Calculated properties

formula; space group; case; functional; remark; result
WSi2; I4/mmm; free-standing (110) slab, 1.14 nm thick,, 5 atomic layers, with 5.6 N atoms/nm² adsorbed in an ordered layer on the top face, 300 K, current along [1-1-1]; PBEsol + non-self-consistent spin-orbit coupling on rescaled r2SCAN geometries; not checked against measurements; "ballistic conductance per width (Fermi level shifted by -0.2 eV) 6.91 G₀/nm; ballistic conductance per width (Fermi level shifted by -0.1 eV) 6.22 G₀/nm; ballistic conductance per width (Fermi level shifted by +0.1 eV) 6.16 G₀/nm; ballistic conductance per width (Fermi level shifted by +0.2 eV) 4.75 G₀/nm"
NiSi; Pnma; free-standing (001) slab, 1.11 nm thick,, 16 atomic layers, both faces Si-terminated and cut 0.59 Å above the next Ni layer, with 5.9 H atoms/nm² adsorbed in an ordered layer on the top face, 300 K, current along [100]; RPBE on rescaled r2SCAN geometries; not checked against measurements; "ballistic conductance per width (Fermi level shifted by -0.2 eV) 5.17 G₀/nm; ballistic conductance per width (Fermi level shifted by -0.1 eV) 5.24 G₀/nm; ballistic conductance per width (Fermi level shifted by +0.1 eV) 5.94 G₀/nm; ballistic conductance per width (Fermi level shifted by +0.2 eV) 6.18 G₀/nm"
Mo3Al; Pm-3n; free-standing (100) slab, 0.19 nm thick,, 1 atomic layer, both faces Al/Mo-terminated, 300 K, current along the less conductive in-plane <100> axis; PBEsol on rescaled r2SCAN geometries; "not checked against measurements; functionals differ widely on its moments; very sensitive to the Fermi level"; "ballistic conductance per width 2.74 G₀/nm; ballistic conductance per cross-sectional area 1.15 ×10¹⁵ S/m²; ratio to the bulk's ballistic conductance per area 2.07; ratio to the bulk's conductivity (at the same constant relaxation time) 1.63"
NbAs; I4_1md; free-standing (112) slab, 1.81 nm thick,, 16 atomic layers, unlike faces with the top one Nb-terminated, 300 K, current along [1-10]; RPBE on rescaled r2SCAN geometries; "not checked against measurements; functionals differ widely on its moments"; "ballistic conductance per width 2.52 G₀/nm; ballistic conductance per cross-sectional area 0.107 ×10¹⁵ S/m²; ratio to the bulk's ballistic conductance per area 1.77; ratio to the bulk's conductivity (at the same constant relaxation time) 0.435; share of the ballistic conductance in the majority spin channel 53 %"
TaAs; I41md; free-standing 1.17 nm thick (001) film, 8 atomic layers, unlike faces with the top one Ta-terminated, with 8.4 H atoms/nm² adsorbed in an ordered layer on the top face, 300 K, current along the less conductive in-plane <100> axis; PBEsol on rescaled r2SCAN geometries; not checked against measurements; "ballistic conductance per width 4.66 G₀/nm; ballistic conductance per cross-sectional area 0.310 ×10¹⁵ S/m²; ratio to the bulk's ballistic conductance per area 7.64; ratio to the bulk's conductivity (at the same constant relaxation time) 4.12"
TiSi2; Fddd; free-standing (010) slab, 1.24 nm thick,, with a the shortest axis and c the longest, 18 atomic layers, both faces Si-terminated and cut 0.72 Å above the next Ti layer, with 4.9 Cl atoms/nm² adsorbed in an ordered layer on the top face, 300 K, current along [100]; DFT (r2SCAN); not checked against measurements; "ballistic conductance per width 7.19 G₀/nm; ballistic conductance per cross-sectional area 0.451 ×10¹⁵ S/m²; ratio to the bulk's ballistic conductance per area 0.674; ratio to the bulk's conductivity (at the same constant relaxation time) 0.463; ratio to the clean film's ballistic conductance (along the same crystal direction) 0.779"
Pt2Si; I4/mmm; free-standing (112) slab, 0.41 nm thick,, 2 atomic layers, 300 K, current along [11-1]; PBEsol + non-self-consistent spin-orbit coupling on rescaled r2SCAN geometries; not checked against measurements; "ballistic conductance per width 3.77 G₀/nm; ballistic conductance per cross-sectional area 0.721 ×10¹⁵ S/m²; ratio to the bulk's ballistic conductance per area 0.952; ratio to the bulk's conductivity (at the same constant relaxation time) 0.597"
TaC; Fm-3m; free-standing (110) slab, 1.74 nm thick,, 11 atomic layers, 300 K, current along [001]; DFT (r2SCAN); not checked against measurements; "ballistic conductance per width (Fermi level shifted by -0.2 eV) 17.3 G₀/nm; ballistic conductance per width (Fermi level shifted by -0.1 eV) 17.8 G₀/nm; ballistic conductance per width (Fermi level shifted by +0.1 eV) 17.9 G₀/nm; ballistic conductance per width (Fermi level shifted by +0.2 eV) 19.4 G₀/nm"
Al3Ir; P6_3/mmc; free-standing (11-20) slab, 1.07 nm thick,, 5 atomic layers, 300 K, current along [0001]; PBEsol on rescaled r2SCAN geometries; not checked against measurements; "ballistic conductance per width (Fermi level shifted by -0.2 eV) 3.91 G₀/nm; ballistic conductance per width (Fermi level shifted by -0.1 eV) 3.61 G₀/nm; ballistic conductance per width (Fermi level shifted by +0.1 eV) 3.53 G₀/nm; ballistic conductance per width (Fermi level shifted by +0.2 eV) 3.91 G₀/nm"
Al3Ti; I4/mmm; free-standing (101) slab, 1.13 nm thick,, D022 structure, 13 atomic layers, both faces Al-terminated and cut 0.87 Å above the next Al layer, 300 K, current along [010]; RPBE on rescaled r2SCAN geometries; not checked against measurements; "ballistic conductance per width 6.00 G₀/nm; ballistic conductance per cross-sectional area 0.405 ×10¹⁵ S/m²; ratio to the bulk's ballistic conductance per area 0.754; ratio to the bulk's conductivity (at the same constant relaxation time) 0.610"